Crystal, Space group, Theory, "T_c (iso. Eliashberg, r2SCAN) [K]"
TaZr2C, #166, isotropic Eliashberg theory in r²SCAN, 5.3